Calculated properties

r²SCAN run on Cr2GdGe2 in I4/mmm (remark: doubtful) finished: net magnetization = 2.61 μB per atom
GGA-PBEsol run on rhombohedral BiFeO3 in R3c, +2% uniaxial strain along [0001], other dimensions held finished: net magnetization = 0.00 μB per atom; vs expt.: BiFeO3 (perovskite): saturation moment per atom 0.01 μB (in a saturating field, 5 K, weak ferromagnetism of canted antiferromagnet, epitaxial film, SQUID magnetometry)
LDA run on FeMnCr4B4 in P4/m, with the lattice vectors of Mo4MnFeB4 finished: net magnetization = 0.46 μB per atom
PW91 run on IrCoMo6 in Pm-3, ε_biax = +1.5% in the (111) plane, all other strains zero finished: net magnetization = 0.23 μB per atom
LDA run on NiPtCo2 in Cmmm, with the lattice vectors of Co2PtPd finished: net magnetization = 1.15 μB per atom
WC run on MnNi4Ge3 in I4/mmm, with the lattice vectors of Ni4MnCu3 finished: net magnetization = 0.38 μB per atom
GGA-PBE run on MnNi6O8 in R-3m, ε_biax = +1% in the (0001) plane, all other strains zero (remark: doubtful) finished: net magnetization = 0.20 μB per atom
GGA-PBE run on Ni4Pt2FeMn in C2/m finished: net magnetization = 1.22 μB per atom
GGA-PBE run on Ni4YC in P6/mmm finished: net magnetization = 0.00 μB per atom
GGA-PBEsol run on VOSe in Cmmm, -3.6% uniaxial strain along [100] finished: net magnetization = 0.34 μB per atom
GGA-PBEsol run on ilmenite-type MnNiO3 in R-3, -2.4% biaxial strain in the (11-20) plane, other dimensions held finished: net magnetization = 0.20 μB per atom; vs expt.: unstrained MnNiO3 (R-3): saturation moment per atom 0.152 μB (0 K)
WC run on SnCoLa2O6 in Fm-3m, pressurized to 10 GPa finished: net magnetization = 0.00 μB per atom
GGA-PBEsol run on CsCl-type MnHg in Pm-3m, under uniaxial strain of +1% in the [001] direction, other dimensions fixed finished: net magnetization = 0.00 μB per atom
r²SCAN run on CoNi3Cu8 in Pm-3m finished: net magnetization = 0.18 μB per atom
r²SCAN run on AlCo4Ta in P-3m1, FM finished: net magnetization = 1.01 μB per atom
GGA-PBE run on Pt3FeCo4 in I4/mmm, +1% isotropic strain within the (001) plane finished: net magnetization = 1.39 μB per atom
GGA-PBE run on WMnSb2 in P-3m1 finished: net magnetization = 0.46 μB per atom
GGA-PBE run on Mn2Li3Si in Fd-3m finished: net magnetization = 1.01 μB per atom
r²SCAN run on Cu2MnSiO5 in P4/nmm finished: net magnetization = 0.33 μB per atom
r²SCAN run on PbRuFe2 in Fm-3m finished: net magnetization = 1.71 μB per atom
LDA+U run on CuLi3F6 in P21/c finished: net magnetization = 0.20 μB per atom
optB88-vdW run on PtRhCo2 in P3m1, with the lattice vectors of Ru2RhPt finished: net magnetization = 1.07 μB per atom
GGA-PBE run on NbFeSn2O6 in P4/mmm finished: net magnetization = 0.41 μB per atom
LDA+U run on CoRuBi2O6 in P4/mmm finished: net magnetization = 0.41 μB per atom